| compound | case | theory | remark | m*<sub>opt</sub> (electrons) [mₑ] | bare free-carrier plasmon energy [eV] |
|---|---|---|---|---|---|
| InSb (F-43m) with Si on 3.12% of the In sites (4.5×10²⁰ cm⁻³) | periodic array of neutral dopants, at the undoped r2SCAN+rVV10 lattice, no spin-orbit coupling | TASK on r2SCAN geometries | the same calculation in HSE06 missed its lab check; the sampled k-points may miss some valleys | 0.190 | 1.81 |
| Te-site-doped ZnTe (F-43m) with 2.8×10²⁰ Cl atoms per cm³ (1.56% of that sublattice) | periodic array of neutral dopants, at the undoped r2SCAN+rVV10 lattice, no spin-orbit coupling | DFT (r2SCAN) | the same calculation in HSE06 missed its lab check; the sampled k-points may miss some valleys | 0.235 | 1.28 |
| Zn2SnO4 (P4122) with Sb on 6.25% of the Zn sites (1.5×10²¹ cm⁻³) | periodic array of neutral dopants, site beside 4 O, at the undoped r2SCAN lattice, site symmetry 2, no spin-orbit coupling | DFT (r2SCAN) | the same calculation in HSE06 missed its lab check | 0.540 | 1.99 |